Simulation summary

Formula; Case; Method; Remark; Result
amorphous SiO2 with 4.1×10¹⁴ OH/cm²; reaction O-H* + Ru(EtCp)(NC4H4) → O-Ru(NC4H4)* + EtCpH (Ru(EtCp)(NC4H4) = (ethylcyclopentadienyl)(pyrrolyl)ruthenium), cell footprint 1.45 nm², gas pressure set to 10 Pa; transition-state theory on rev-vdW-DF2//r²SCAN+rVV10; "this method missed its lab check on sticking probabilities; a lower path may exist; one patch of a glass that a learned potential made; the adsorbed and transition states count from slightly different forms of the surface; the reference surface relaxed to a lower form; the slab has a lower form; with estimated vibrations"; log10 of the rate constant from the adsorbed state in s⁻¹ at 250 °C -5.0
amorphous Si3N4 with 4.3×10¹⁴ cm⁻² NH2 and 4.3×10¹⁴ cm⁻² NH; "reaction [C2H3O2]* + MoF6 → F* + [C2H3O2]MoF5 at a full inhibitor layer of acetic acid (bound by AcOH + NH2* → C2H3O2* + NH3; 4.3 per nm²), less one molecule per cell,, cell footprint 1.16 nm², gas pressure set to 10 Pa"; transition-state theory on rev-vdW-DF2//r²SCAN+rVV10; "not checked against measurements; a higher saddle may lie on the way; an unconfirmed saddle; its edge-sharing tetrahedra may be unusually reactive; one patch of a glass that a learned potential made; the slab has a lower form; with estimated vibrations"; log10 of the rate constant from the adsorbed state in s⁻¹ at 400 °C 3.4